Calculated properties

[PBE] LaSbTe (P4/nmm), -0.8% biaxial strain in the (110) plane: relative change in the (110) interplanar spacing = 0.294 %
[PBEsol] tetragonal Ba2MgCl4I2 (I4/mmm), at 0.5 GPa: calculated smallest valence-to-conduction band gap at the same k-point = 3.561 eV